K3TaS4 (Pnma) was studied in r2SCAN+rVV10, where its 44 component of the elastic stiffness tensor in Voigt notation equals 8.7 GPa, its 55 component of the elastic stiffness tensor in Voigt notation equals 9.6 GPa and its 66 component of the elastic stiffness tensor in Voigt notation equals 10.2 GPa. La3Mg3Pd2Pt (P-62m) was studied in r2SCAN, where its 11 component of the elastic stiffness tensor in Voigt notation equals 86.5 GPa, its 12 component of the elastic stiffness tensor in Voigt notation equals 49.6 GPa, its 13 component of the elastic stiffness tensor in Voigt notation equals 57.7 GPa, its 33 component of the elastic stiffness tensor in Voigt notation equals 95.1 GPa and its 44 component of the elastic stiffness tensor in Voigt notation equals 30.0 GPa. La21Fe8C12Bi7 (Fm-3m) was studied in r2SCAN, where its 11 component of the elastic stiffness tensor in Voigt notation equals 109 GPa, its 12 component of the elastic stiffness tensor in Voigt notation equals 37.6 GPa and its 44 component of the elastic stiffness tensor in Voigt notation equals 42.4 GPa. MgAu5Al (P4/mmm) was studied in r2SCAN, where its 11 component of the elastic stiffness tensor in Voigt notation equals 155 GPa, its 12 component of the elastic stiffness tensor in Voigt notation equals 96.0 GPa, its 13 component of the elastic stiffness tensor in Voigt notation equals 112 GPa, its 33 component of the elastic stiffness tensor in Voigt notation equals 154 GPa, its 44 component of the elastic stiffness tensor in Voigt notation equals 41.3 GPa and its 66 component of the elastic stiffness tensor in Voigt notation equals 15.7 GPa. Nd(IO3)3 (P2_1/c) was studied in r2SCAN, where its 11 component of the elastic stiffness tensor in Voigt notation equals 101 GPa, its 12 component of the elastic stiffness tensor in Voigt notation equals 21.5 GPa, its 13 component of the elastic stiffness tensor in Voigt notation equals 19.1 GPa, its 22 component of the elastic stiffness tensor in Voigt notation equals 51.9 GPa, its 23 component of the elastic stiffness tensor in Voigt notation equals 22.0 GPa and its 33 component of the elastic stiffness tensor in Voigt notation equals 65.0 GPa. NiMnTe3 (R-3) was studied in r2SCAN, where its 15 component of the elastic stiffness tensor in Voigt notation equals 2.7 GPa. Within r2SCAN, SnIrO4 (Cmmm) is found to have a 11 component of the elastic stiffness tensor in Voigt notation of 413 GPa, a 12 component of the elastic stiffness tensor in Voigt notation of 27.2 GPa, a 13 component of the elastic stiffness tensor in Voigt notation of 170 GPa, a 22 component of the elastic stiffness tensor in Voigt notation of 513 GPa, a 23 component of the elastic stiffness tensor in Voigt notation of 167 GPa and a 33 component of the elastic stiffness tensor in Voigt notation of 544 GPa. Within r2SCAN+U, FeAlCrO4 (C2/c) is found to have a 44 component of the elastic stiffness tensor in Voigt notation of 112 GPa, a 55 component of the elastic stiffness tensor in Voigt notation of 111 GPa, a 66 component of the elastic stiffness tensor in Voigt notation of 112 GPa, a 15 component of the elastic stiffness tensor in Voigt notation of 9.4 GPa, a 25 component of the elastic stiffness tensor in Voigt notation of 16.0 GPa and a 35 component of the elastic stiffness tensor in Voigt notation of 16.2 GPa.